* Ca2PbF6 (space group P-3m1): GGA-PBEsol calculated minimum direct band gap 4.933 eV
* cubic SnK₂Cl₆ (space group Fm3̄m, No. 225), ε_[111] = -1%, uniaxial: PBE0@PBE calculated minimum direct band gap 4.526 eV